Relaxed structures from a DFT study of these cases:
- bulk polar (Pca21) HfO2; stress-free
- bulk fcc Ni; stress-free
- a shorted capacitor of polar (Pca21) HfO2 (111) between Ni(111) electrodes; 6 cation planes thick, fcc Ni strained to fit the film, abrupt single-domain model

They can include metastable forms, forms that only their symmetry keeps from distorting, and reference structures, such as a clean host or a free molecule. Many lattices were held, and may come from another functional. Learned potentials proposed many of the starting structures, and made any amorphous part.

A periodic stack of film and electrode (24 Hf, 45 Ni and 48 O atoms, net moment 30.7 μB), relaxed in r2SCAN+rVV10 with its third lattice vector free:
117
Lattice="-3.4706 6.1986 0 -7.2375 0 0 -0.6724 3.4939 28.1544" pbc="T T T"
Hf -5.092 3.186 0.038
Hf -8.855 3.227 0.155
O -3.368 1.969 0.546
O -8.887 5.317 0.887
O -6.91 3.008 0.986
O -0.544 0.394 1.737
O -4.527 3.695 1.994
O -6.751 6.192 2.117
O -1.807 3.212 2.293
O -5.41 1.159 2.777
Hf -3.469 2.014 2.789
Hf -7.205 2.103 2.884
Hf -8.576 5.254 2.985
Hf -5.077 5.327 3.092
O -6.861 4.09 3.517
O -1.68 1.213 3.826
O -3.141 5.067 3.9
O -4.031 2.525 4.666
O -7.986 5.82 4.939
O -6.754 2.101 5.06
O -5.264 5.314 5.222
O -1.643 3.273 5.705
Hf -6.939 4.125 5.728
Hf -3.444 4.201 5.833
Hf -1.336 1.167 5.919
Hf -5.082 1.241 6.026
O -10.333 6.194 6.448
O -3.14 0.989 6.837
O -5.156 3.326 6.766
O -7.507 4.635 7.609
O -0.743 1.736 7.878
O -2.986 4.208 7.996
O -5.267 1.223 8.158
O -5.115 5.39 8.621
Hf -3.177 6.234 8.669
Hf -6.917 6.311 8.77
Hf -4.812 3.279 8.852
Hf -8.55 3.353 8.967
O -3.097 2.104 9.385
O -8.631 5.436 9.712
O -6.607 3.104 9.788
O -3.758 6.755 10.553
O -4.205 3.874 10.775
O -6.446 6.3 10.937
O -1.487 3.336 11.101
Hf -3.176 2.152 11.585
O -8.59 7.483 11.555
Hf -6.917 2.216 11.713
Hf -8.26 5.392 11.797
Hf -4.767 5.453 11.914
O -6.55 4.201 12.37
O -2.821 5.211 12.706
O -4.878 7.578 12.682
O -3.871 2.786 13.349
O -7.622 5.978 13.739
O -6.497 2.214 13.895
O -4.948 5.48 14.062
Hf -3.183 4.249 14.622
Hf -6.615 4.29 14.558
O -8.513 3.51 14.736
Hf -4.439 7.457 14.76
Hf -8.289 7.536 14.851
O -9.955 6.214 15.196
O -6.328 7.788 15.338
O -4.911 3.441 15.576
Ni -1.289 3.635 16.983
Ni -2.49 5.728 17.099
Ni -7.273 5.678 17.216
Ni -6.062 7.741 17.223
Ni -6.124 3.597 17.255
Ni -3.749 3.634 17.31
Ni -4.903 5.723 17.355
Ni -3.641 7.765 17.383
Ni -8.464 7.704 17.494
Ni -2.497 2.965 19.213
Ni -8.502 5.034 19.165
Ni -7.333 2.986 19.259
Ni -6.085 5.019 19.325
Ni -3.66 5.027 19.282
Ni -4.844 7.083 19.337
Ni -4.914 2.958 19.377
Ni -9.676 7.075 19.382
Ni -7.219 7.075 19.36
Ni -7.285 4.342 21.314
Ni -2.44 4.34 21.267
Ni -8.429 6.381 21.333
Ni -9.601 8.475 21.33
Ni -7.145 8.479 21.337
Ni -4.773 8.468 21.307
Ni -4.862 4.347 21.361
Ni -6.02 6.394 21.414
Ni -3.627 6.386 21.36
Ni -6.059 3.671 23.34
Ni -3.649 3.665 23.344
Ni -1.252 3.662 23.319
Ni -2.399 5.716 23.339
Ni -8.359 7.781 23.284
Ni -3.567 7.778 23.319
Ni -5.959 7.772 23.426
Ni -7.222 5.711 23.455
Ni -4.821 5.723 23.503
Ni -9.56 7.131 25.248
Ni -10.758 9.196 25.208
Ni -8.327 9.175 25.326
Ni -8.465 5.019 25.428
Ni -3.602 5.032 25.397
Ni -5.927 9.158 25.388
Ni -7.162 7.112 25.462
Ni -6.021 5.029 25.627
Ni -4.692 7.136 25.563
O -8.451 7.915 26.899
O -1.739 5.071 27.302
O -3.983 7.655 27.442
O -6.207 4.691 27.59
O -6.131 8.778 27.952
Hf -4.156 9.668 27.994
Hf -4.462 3.498 28.131
